| Compound | Symmetry | Functional | Remark | Mixing enthalpy with respect to Fm-3m AgSbF6 and Fm-3m AgSbH6 [meV atom⁻¹] |
|---|---|---|---|---|
| AgSbH4F2 | I4/mmm | SevenNet-0 (machine-learned potential) | doubtful: the cell and its end members may not have kept one structure | 20.81 |